First-principles data

Crystal	Symmetry	Case	Method	Remark	Result
trigonal Ge1 O1 Se1	#144	-	WC	doubtful: it includes the strain energy of another functional's geometry	alloy formation enthalpy from the P3121 parent compounds GeO₂ and GeSe₂ 66.60 meV/atom
trigonal C2 N1 Ti9 Zn3	#164	-	DFT-HSE06	-	density of states N(E) averaged over approximately E_F ± 0.4 eV 0.446 states/eV per atom
(112̄0)-oriented hexagonal Cr1 Ir1 surface	#187	12.0 Å slab	TM	-	work function Φ 4.68 eV
orthorhombic S1 Si1	#36	-	HSE06+D3	-	mean atomic volume 22.8 Å3/atom
Mg2CdHgSe4	P1	-	HSE12	-	calculated largest eigenvalue gap in the neighborhood of the Fermi level 2.256 eV; calculated E_LUMO − E_HOMO 2.256 eV
monoclinic Ba2 In1 Se5 Y1	#4	Bi on the Se site (next to 1 Y), substitution level 1/20	DFT-r2SCAN	doubtful: the cells may differ in a second way, such as a distortion that only some of them made, so their differences needn't come from the stated change	mean separation between the doped site and its nearest neighbour (NN) 2.946 angstrom
(010)-oriented monoclinic Bi3 In1 Se6 surface	#11	6.2 Å slab	N12	doubtful: it includes the strain energy of another functional's geometry	E_surf 0.16 J/m²
pyrite PtN₂	-	Au on the Pt site, substitution level 1/8	DFT-PBEsol	-	substitution energy E_sub 2.80 eV
(100)-oriented monoclinic Ca1 K2 S4 Sn2 surface	#12	6.5 Å slab	DFT-HSE06	-	E_surf 0.24 J/m²
(110)-oriented monoclinic C1 F1 La1 N2 surface	#11	12.6 Å slab	DFT-r2SCAN	-	electron affinity 2.22 eV
(110)-oriented Heusler MgNi₂Sb surface	-	4.3 Å slab	PBEsol+DMFT	-	largest screened d-shell local moment in the paramagnetic phase 0.072 μ_B; largest unscreened (instantaneous) d-shell local moment 0.903 μ_B; quasiparticle mass enhancement 1/Z 1.322
monoclinic ordered AgTe₀.₅S₁.₅	#9	-	MS1	-	electron effective mass m* 0.51 m₀
CsVMo2O8	P-3m1	(10-10) surface, 4.9 Å film	PBEsol+SOC	doubtful: it includes the strain energy of another functional's geometry	E_surf 1.35 J/m²
Pt4Ag5	I4/mmm	(100) surface, 8.5 Å film	DFT-HSE06	-	calculated band gap E_g 0.00 eV
K2CaBr4	C2/m	(100) surface, 12.2 Å film	DFT-HSE06	-	electron affinity 1.57 eV
Co6ZrSi4	P-6m2	-	DFT-PBEsol	-	density of states N(E) averaged over approximately E_F ± 0.4 eV 0.649 states/eV per atom
(010)-oriented orthorhombic Fe1 Ge1 Mn1 surface	#59	7.5 Å slab	DFT-HSE06	-	calculated band gap E_g 0.00 eV
A15 Ta3Au	Pm-3n	Nb substituting for Au, 6.25% Nb	DFT-r2SCAN	-	density of states N(E) averaged over approximately E_F ± 0.4 eV 1.004 states/eV per atom
hexagonal Ag1 Co3	#187	-	EAM (force field)	-	lowest Γ-point phonon frequency excluding acoustic modes (imaginary reported as negative) 70.31 1/cm
monoclinic Al1 As1 In2 P1 Sb1	#6	-	BLYP	doubtful: it includes the strain energy of another functional's geometry	alloy formation enthalpy from the Pm parent compounds In₂AlPAs₂ and In₂AlPSb₂ 3.375 meV/atom
(110)-oriented tetragonal C5 Ta2 V1 W2 surface	#139	4.4 Å slab	PET-OMAD-S (machine-learned potential)	-	E_surf 1.40 J/m²
YUO4	I41/amd	Pa substituting for U, 1 in 4	DFT-PBEsol	-	cell parameter a 5.307 angstrom; lattice parameter c 10.59 angstrom; mean dopant–neighbour distance over the 8 closest atoms 2.275 angstrom; atomic volume change ΔΩ/Ω_0 0.588 %
(311)-oriented cubic Cu1 Sn2 surface	#225	9.6 Å slab	r²SCAN+SOC	-	work function Φ 4.24 eV
NbNiAs	Pnma	(001) surface, 3.6 Å film	SevenNet-l3i5 (machine-learned potential)	-	E_surf 1.29 J/m²
monoclinic Hf1 Pt3 S8	#12	Bi on the Pt site (site 2 of 2), substitution level 1/9	r²SCAN+D3(BJ)	-	cell parameter a 11.47 angstrom; b 7.086 angstrom; lattice parameter c 8.404 angstrom; mean dopant–neighbour distance over the 6 closest atoms 2.672 angstrom; atomic volume change ΔΩ/Ω_0 3.173 %
monoclinic ordered Sr₀.₅Ca₀.₅O₂	#5	La on the Ca site, substitution level 1/9	DFT-HSE06	-	calculated largest eigenvalue gap in the neighborhood of the Fermi level 3.212 eV; calculated E_LUMO − E_HOMO 3.212 eV; net μ_spin per cell 1 μ_B; largest on-site spin moment 0.544 μ_B
tetragonal Cu6 Pt1	#139	-	PET-OMat-S (machine-learned potential)	-	elastic constant C44 91.41 GPa; Poisson's ratio (Voigt–Reuss–Hill average) 0.357; speed of sound (longitudinal, polycrystalline) 4.464 km s⁻¹; shear sound speed (polycrystalline) 2.106 km s⁻¹; Θ_D (elastic) 304.6 K
orthorhombic ordered Cd₀.₅Hg₀.₅Se₀.₂₅Te₀.₇₅	#38	neutral Te-on-Cd antisite defect (next to 2 Se and 2 Te), 32 atoms/cell	DFT-r2SCAN	-	average displacement of first-nearest-neighbor atoms away from the defect site 0.148 angstrom; max. displacement of host atoms 0.413 angstrom
(100)-oriented tetragonal Au2 Zr1 surface	#139	5.3 Å slab	DFT (LDA)	-	calculated band gap E_g 0.00 eV
CsAlTe2	I4/mcm	(101) surface, 13.9 Å film	DFT-HSE06	-	E_surf 0.20 J/m²
trigonal Pt1 S2 Sn1 Te2	#156	As on the S site (site 1 of 2), substitution level 1/8	rVV10	-	density of states N(E) averaged over approximately E_F ± 0.4 eV 0.331 states/eV per atom
Au1 Pt2	-	thin film exposing the (0001) face, t_film ≈ 14 Å, surface ∥ parent {111}_cubic, outermost Pt → Ir	r²SCAN+SOC	-	density of states N(E) averaged over approximately E_F ± 0.2 eV 1.409 states/eV per atom